DFT results

Tl2CaS2 (R-3m)
functional: HSE
computed smallest direct band-gap energy E_g,dir: 2.22 eV
computed E_g (with SOC): 1.60 eV